Computed values

We ran GGA-PBEsol on A7 elemental antimony (uniaxial [11-20] strain of -2%) and found that its lowest zone-center optical phonon frequency (negative if imaginary) is 82.59 cm-1.